Relaxed structures from a DFT study of interstitial O near the interface of SiO2 on 4H-SiC(1-100)

They can include metastable forms and reference structures, such as a clean host or a free molecule. Learned potentials proposed many of the starting structures, and made any amorphous part.

A periodic cell (C160H8O139Si224, charge -2), relaxed in HSE06:
531
Lattice="12.3112 10.0772 0 -12.3112 10.0772 0 -0.1149 0.7693 25.09" pbc="T T T"
Si -4.728 15.085 0.122
Si -4.684 5.151 0.199
Si 4.514 5.301 0.205
C -4.541 7.05 0.216
C 7.771 7.033 0.213
C -7.696 7.154 0.178
C 4.606 7.21 0.161
H -9.259 10.019 0.181
H 3.041 10.028 0.196
Si 4.532 15.33 0.199
Si 1.474 5.288 0.338
C 1.498 7.179 0.255
Si 1.484 15.36 0.341
C 1.502 17.252 0.262
Si -1.56 5.124 0.38
C -1.561 7.011 0.384
Si -1.549 15.238 0.394
C -1.546 17.127 0.374
Si -6.067 12.829 0.961
Si -3.286 12.852 1.047
Si 3.066 2.78 1.136
C -3.16 4.525 1.148
Si -6.138 7.75 1.075
Si 6.191 7.738 1.058
Si -9.241 7.757 1.143
Si 3.068 7.764 1.14
Si 3.021 12.848 1.142
C 6.083 14.636 1.069
C -6.32 14.736 1.106
Si -0.001 2.638 1.179
Si -3.118 2.681 1.248
C -0.013 4.523 1.199
C 3.014 4.68 1.2
Si -3.086 7.739 1.218
Si 9.208 7.722 1.206
Si -0.026 7.756 1.194
C -9.247 9.624 1.206
C -6.13 9.61 1.179
C -3.101 9.61 1.209
C -0.067 9.627 1.221
C 3.048 9.63 1.219
C 6.175 9.643 1.177
C 9.2 9.639 1.202
Si -0.05 12.705 1.178
Si 6.101 12.753 1.159
C 0.01 14.606 1.194
C -3.092 14.7 1.194
C 3.043 14.739 1.203
Si -0.023 17.836 1.199
C -0.06 19.714 1.217
C 1.544 2.083 2.042
Si -10.79 10.271 2.05
Si -7.69 10.312 2.013
Si 4.603 10.269 2.034
C -7.718 12.197 1.987
C 1.527 12.159 2.045
C 4.554 12.17 2.019
C -1.559 2.071 2.089
Si -4.632 10.25 2.095
Si -1.589 10.294 2.105
Si 1.5 10.269 2.056
Si 7.672 10.251 2.101
Si 10.73 10.252 2.109
C -4.674 12.102 2.091
C -1.588 12.169 2.078
C 7.639 12.15 2.084
Si -6.195 5.204 2.888
Si -3.127 5.2 2.93
Si 6.102 5.224 2.871
C -6.155 7.096 2.872
C 3.061 7.138 2.931
C 6.155 7.127 2.879
Si -3.112 15.293 2.926
C 3.063 17.208 2.931
Si -0.023 5.194 2.962
Si 3.053 5.247 2.957
C -3.096 7.088 2.967
C -0.02 7.093 2.955
Si -0.027 15.268 2.959
Si 3.05 15.321 2.961
C -3.093 17.194 2.978
C -0.018 17.175 2.958
Si -1.56 2.695 3.843
Si 1.529 2.702 3.818
C -4.663 4.582 3.815
C -1.579 4.581 3.829
C 4.585 4.603 3.824
Si -4.64 7.726 3.821
Si -1.558 7.732 3.84
Si 1.52 7.744 3.827
Si 4.615 7.749 3.789
Si 7.671 7.733 3.818
Si -7.698 7.755 3.784
C -10.798 9.631 3.83
C -7.705 9.639 3.804
C 1.504 9.631 3.837
C 4.599 9.639 3.819
Si -7.717 12.785 3.761
Si -4.65 12.767 3.8
Si -1.576 12.777 3.809
Si 1.509 12.778 3.82
Si 4.572 12.778 3.805
Si 7.657 12.773 3.838
C -4.664 14.665 3.8
C -1.57 14.669 3.845
C 4.591 14.668 3.817
Si -1.559 17.805 3.846
Si 1.52 17.82 3.828
C 1.515 4.593 3.855
C -4.634 9.601 3.859
C -1.569 9.616 3.864
C 7.675 9.624 3.863
C 10.747 9.619 3.869
C 1.519 14.669 3.856
Si -0.019 0.182 4.722
C -0.019 2.078 4.717
Si -9.247 10.264 4.692
Si -6.177 10.264 4.7
Si -3.103 10.258 4.73
Si -0.032 10.264 4.723
Si 3.05 10.258 4.702
Si 6.129 10.259 4.711
Si 9.211 10.254 4.737
C -9.251 12.157 4.699
C -6.19 12.154 4.691
C -3.107 12.152 4.723
C -0.029 12.158 4.719
C 3.045 12.154 4.707
C 6.115 12.153 4.699
C 9.207 12.151 4.726
Si -4.649 5.22 5.59
Si -1.571 5.222 5.599
Si 1.51 5.223 5.619
Si 4.59 5.222 5.582
C -7.709 7.121 5.578
C -4.639 7.107 5.6
C -1.561 7.111 5.617
C 1.514 7.117 5.616
C 4.599 7.122 5.583
C 7.671 7.113 5.599
Si -4.65 15.293 5.572
Si -1.568 15.297 5.601
Si 1.508 15.3 5.62
Si 4.591 15.302 5.585
C -1.558 17.19 5.623
C 1.517 17.195 5.616
Si -6.183 12.778 6.444
Si -0.029 2.704 6.481
C -3.104 4.59 6.488
C -0.041 4.593 6.503
C 3.054 4.594 6.503
Si -6.174 7.744 6.471
Si -3.101 7.742 6.489
Si -0.029 7.741 6.501
Si 3.062 7.739 6.482
Si 6.137 7.739 6.471
C -9.259 9.629 6.479
C -6.176 9.629 6.481
C -3.095 9.628 6.507
C -0.029 9.628 6.503
C 3.048 9.628 6.485
C 6.134 9.629 6.486
C 9.217 9.628 6.509
Si -9.26 12.78 6.46
Si -3.1 12.78 6.48
Si -0.035 12.782 6.479
Si 3.042 12.78 6.47
Si 6.125 12.778 6.458
Si 9.213 12.779 6.491
C -6.189 14.667 6.467
C -3.105 14.67 6.486
C -0.037 14.672 6.51
C 3.056 14.671 6.501
C 6.122 14.665 6.47
Si -3.101 17.814 6.489
Si -0.027 17.817 6.503
Si 3.063 17.819 6.48
C -0.024 19.705 6.501
Si -7.717 10.26 7.346
C -7.718 12.153 7.324
C 4.59 12.152 7.327
C -1.557 2.085 7.397
C 1.502 2.078 7.356
Si -10.798 10.261 7.368
Si -4.637 10.264 7.363
Si -1.56 10.266 7.391
Si 1.507 10.261 7.371
Si 4.591 10.257 7.35
Si 7.674 10.26 7.367
Si 10.756 10.263 7.391
C -4.646 12.156 7.352
C -1.56 12.164 7.398
C 1.498 12.155 7.36
C 7.666 12.154 7.353
C -6.165 7.115 8.245
C 6.145 7.115 8.246
Si -6.187 15.299 8.225
Si 6.123 15.301 8.23
Si -3.101 5.227 8.259
Si -0.049 5.225 8.279
Si 3.054 5.221 8.278
C -3.099 7.119 8.27
C -0.038 7.117 8.291
C 3.062 7.116 8.274
Si -3.102 15.303 8.255
Si -0.048 15.301 8.281
Si 3.055 15.299 8.279
C -3.099 17.197 8.271
C -0.035 17.195 8.293
C 3.064 17.194 8.272
Si 1.49 2.697 9.117
C -4.654 4.595 9.095
C 1.489 4.587 9.149
Si -7.688 7.733 9.137
Si -4.635 7.749 9.146
Si 1.513 7.742 9.149
Si 4.623 7.73 9.137
Si 7.676 7.747 9.145
C -7.713 9.616 9.117
C -4.629 9.633 9.141
C 4.597 9.615 9.119
C 7.683 9.633 9.142
Si -7.715 12.782 9.068
Si -4.647 12.784 9.11
Si 1.487 12.774 9.12
Si 4.594 12.781 9.072
Si 7.665 12.784 9.114
C -4.655 14.672 9.095
Si 1.515 17.82 9.149
Si -1.557 2.712 9.178
C -1.584 4.604 9.211
C 4.61 4.594 9.165
Si -1.581 7.749 9.18
C -10.807 9.629 9.152
C -1.554 9.637 9.174
C 1.501 9.629 9.155
C 10.759 9.637 9.174
Si -1.56 12.79 9.177
C -1.584 14.682 9.212
C 1.491 14.664 9.151
C 4.61 14.671 9.167
Si -1.579 17.824 9.179
C -9.256 12.124 9.904
C 3.054 12.123 9.906
Si -9.248 10.227 9.998
Si 3.061 10.226 9.999
Si -6.181 10.265 9.982
Si -3.094 10.275 10.037
Si 6.13 10.264 9.983
Si 9.219 10.274 10.036
C -6.201 12.148 9.951
C 6.111 12.147 9.951
C -3.116 12.158 10.016
C 9.197 12.157 10.014
C -0.012 2.097 10.101
Si -0.024 10.271 10.076
C -0.014 12.175 10.104
Si -0.02 20.347 10.075
Si -4.663 5.236 10.836
Si -4.663 15.312 10.834
Si 1.48 5.236 10.909
C -7.644 7.115 10.926
C -4.631 7.135 10.934
C 1.516 7.126 10.93
C 4.666 7.115 10.926
C 7.681 7.135 10.932
Si 1.481 15.313 10.911
C 1.518 17.203 10.929
Si 4.648 5.221 10.969
Si -1.597 5.258 11.012
C -1.603 7.151 10.992
Si -1.597 15.335 11.012
Si 4.648 15.298 10.971
C -1.601 17.229 10.99
Si -9.275 12.779 11.595
Si 3.035 12.777 11.597
C 3.033 4.589 11.733
Si -6.243 12.756 11.697
Si 6.068 12.755 11.698
C 3.033 14.665 11.734
C -3.193 4.567 11.777
Si 3.11 7.697 11.765
Si -6.136 7.808 11.823
Si -0.033 7.762 11.802
Si 6.176 7.807 11.822
C -9.235 9.57 11.784
C 3.075 9.57 11.784
C -6.173 9.682 11.751
C -3.091 9.699 11.831
C 6.138 9.681 11.751
C 9.223 9.699 11.828
Si -3.103 12.766 11.781
Si 9.209 12.765 11.78
C -6.105 14.628 11.846
C -3.194 14.645 11.779
C 6.207 14.627 11.847
Si -0.031 17.838 11.802
Si 3.111 17.774 11.764
Si -0.012 2.753 11.91
C -0.048 4.649 11.921
Si -3.14 7.823 11.868
C -0.022 9.627 11.877
Si -0.014 12.83 11.913
C -0.048 14.727 11.924
Si -3.138 17.899 11.863
C -0.017 19.703 11.876
C 1.615 2.055 12.639
Si -7.719 10.284 12.636
Si 4.591 10.282 12.636
C 1.615 12.13 12.641
C -7.797 12.173 12.578
C -4.709 12.204 12.625
C 4.515 12.172 12.578
C 7.604 12.202 12.623
C -1.575 2.09 12.701
Si -10.74 10.227 12.674
Si 1.568 10.224 12.67
Si -4.664 10.339 12.655
Si 7.649 10.337 12.654
C -1.577 12.168 12.704
Si -1.551 10.297 12.782
Si 10.764 10.295 12.777
O -3.618 4.944 13.131
O -3.62 15.022 13.133
O 3.279 6.926 13.22
O 3.279 17.002 13.217
O -0.079 7.101 13.304
O -0.077 17.179 13.304
Si 2.983 5.337 13.432
Si 2.983 15.413 13.433
O -5.929 7.515 13.455
O 6.386 7.513 13.453
O -3.346 7.576 13.502
Si -5.162 14.526 13.505
Si 7.152 14.524 13.504
O -3.34 17.651 13.496
Si 0.078 5.507 13.605
Si 0.078 15.585 13.609
H -1.642 2.478 13.725
H -1.644 12.558 13.728
O 2.12 2.529 13.921
O 2.122 12.601 13.924
O -4.999 12.915 13.864
O 7.316 12.914 13.863
H -7.68 9.836 14.043
H 4.629 9.834 14.043
Si -8.553 12.861 14.107
Si 3.76 12.861 14.107
O 1.56 5.251 14.178
O -10.579 9.734 14.21
O -4.705 9.74 14.174
O 1.718 9.714 14.199
O 7.611 9.736 14.171
O 1.561 15.327 14.18
O 3.993 4.407 14.31
Si -4.659 8.115 14.326
Si 7.658 8.11 14.32
O 3.994 14.485 14.31
O -1.494 9.848 14.361
O 10.826 9.841 14.353
O -5.681 5.118 14.843
O -0.919 5.093 14.805
O -5.687 15.2 14.84
O -0.917 15.174 14.812
O -8.126 12.176 15.48
O 4.193 12.179 15.479
Si 1.752 9.017 15.649
O 2.78 7.758 15.741
O 2.801 17.84 15.724
Si 1.77 19.097 15.652
O 7.661 7.843 15.914
O -4.666 7.853 15.923
Si -1.135 9.438 15.891
Si -1.117 19.509 15.88
O 0.226 8.55 15.958
O 0.246 18.625 15.951
Si -0.972 4.698 16.372
O -7.233 6.426 16.448
O 5.064 6.428 16.446
Si -0.976 14.769 16.377
Si -6.213 15.257 16.363
Si 6.107 15.251 16.366
O -1.295 3.115 16.464
O -1.293 13.185 16.461
O -2.37 8.713 16.605
O -2.342 18.766 16.591
O -10.016 10.112 16.74
O 2.282 10.131 16.708
Si -8.323 7.542 16.818
Si 3.975 7.544 16.829
O -0.805 10.716 16.801
O 11.517 10.718 16.781
Si -8.115 12.931 16.911
Si 4.191 12.934 16.911
O -6.83 13.881 16.946
O 5.476 13.885 16.955
O 2.955 3.867 17.11
O 0.453 4.941 17.14
O -2.18 5.474 17.09
O -7.68 9.037 17.079
O 4.61 9.043 17.086
O 2.944 13.94 17.105
O -2.19 15.532 17.096
O -4.88 5.279 17.235
Si -3.82 8.384 17.241
Si 8.517 8.371 17.225
O 0.445 15.012 17.152
O -4.893 15.375 17.233
Si -0.613 2.049 17.471
Si -0.626 12.127 17.486
O 0.935 2.44 17.709
Si -8.711 10.16 17.71
Si 3.573 10.172 17.696
O 0.924 12.511 17.728
Si 1.531 3.94 17.85
O 7.803 9.666 17.941
O -8.121 11.657 17.918
O 4.178 11.661 17.916
Si 1.525 14.009 17.856
Si -3.515 5.555 18.002
O -4.551 9.657 17.983
Si -3.527 15.624 18.007
O 3.243 7.127 18.213
O 3.239 17.202 18.195
O -3.647 7.162 18.324
O -3.634 17.236 18.318
O -1.27 2.146 18.931
O -1.294 12.235 18.94
O -3.432 4.399 19.147
O -3.464 14.453 19.137
O -9.112 9.607 19.177
O 3.127 9.629 19.153
O 1.799 4.347 19.384
O 1.805 14.408 19.391
Si -8.98 8.026 19.542
Si 3.297 8.059 19.544
Si -4.331 10.225 19.529
Si 8.016 10.242 19.48
O 9.577 9.809 19.644
O -2.761 9.814 19.661
O 7.895 11.904 19.741
O -4.467 11.887 19.809
O -7.493 7.765 20.1
O 4.775 7.863 20.132
Si -3.808 13.373 20.337
Si 8.553 13.351 20.304
O 2.046 7.647 20.442
O -0.639 8.198 20.373
O 6.964 9.41 20.43
O 2.077 17.713 20.45
O -0.616 18.268 20.363
Si -1.036 2.18 20.536
O -5.337 9.317 20.485
Si -1.074 12.273 20.547
Si -1.672 9.4 20.78
Si -1.654 19.47 20.772
Si 1.196 4.367 20.887
Si 1.193 14.43 20.891
O 0.186 3.11 21.012
O 0.378 5.767 21.049
Si 6.091 8.139 21.026
O 0.16 13.194 21.017
O -2.412 2.82 21.081
O 6.958 6.773 21.058
Si 0.592 7.376 21.081
Si -6.219 8.037 21.056
O 11.52 10.744 21.055
O -0.826 10.758 21.067
O -2.45 12.914 21.093
O 0.399 15.84 21.052
Si 0.612 17.448 21.077
O -5.367 6.659 21.202
O -4.583 14.339 21.417
O 7.767 14.258 21.428
O 2.414 4.176 21.96
O -2.66 8.96 21.966
O 9.674 8.985 21.968
O 2.416 14.222 21.963
Si -4.602 15.843 22.11
Si -4.525 5.643 22.165
O -3.089 6.417 22.355
O -3.119 16.534 22.355
O -6.874 8.198 22.512
O 5.504 8.37 22.504
O 0.63 7.916 22.584
O 0.638 17.983 22.581
Si -2.949 7.872 23.091
O -9.37 8.941 23.145
O 2.956 8.947 23.114
Si -2.946 17.98 23.105
Si 2.718 4.526 23.521
Si 2.736 14.578 23.517
Si -7.828 8.845 23.624
Si 4.493 8.924 23.621
O -5.262 15.925 23.562
O -5.009 5.466 23.715
Si 1.433 8.788 23.666
O -11.54 10.295 23.709
O 0.821 10.303 23.717
O -7.258 10.361 23.695
O 4.979 10.492 23.748
Si 1.412 18.861 23.676
O 4.051 5.445 23.782
O 4.094 15.476 23.774
O 1.421 5.429 23.923
O -4.317 8.233 23.93
O -1.764 10.777 23.899
O 10.499 10.94 23.919
O -4.632 11.038 23.934
O 7.651 10.996 23.879
O 1.464 15.503 23.925
O 8.04 8.316 23.967
H -1.63 5.463 24.063
O -1.667 8.046 24.059
H -1.61 15.592 24.069
O -1.643 18.186 24.054
Si -0.324 1.029 24.593
O 2.815 3.275 24.578
Si -6.15 11.141 24.572
Si -0.307 11.086 24.589
Si -3.161 11.223 24.632
Si 6.178 11.186 24.579
Si 9.074 11.269 24.632
O 2.855 13.332 24.583
O -6.658 12.649 24.742
O -0.095 2.646 24.789
O -0.058 12.696 24.787
O -2.847 12.778 24.831
O 5.957 12.795 24.77
O 9.092 12.893 24.839
O -4.78 14.116 25.062
